| compound | space group | method | birefringence at 589 nm, if that lies below the direct gap | refractive index at 589 nm, if that lies below the direct gap |
|---|---|---|---|---|
| chalcopyrite GaCuS$_{2}$ | - | r²SCAN+rVV10 with independent particles and HSE06's gap, at 589 nm | 0.005 | 2.80 |
| Ba2Sr2CaTi5O15 | Amm2 | r²SCAN with independent particles and HSE06's gap, at 589 nm | 0.057 | 2.26 |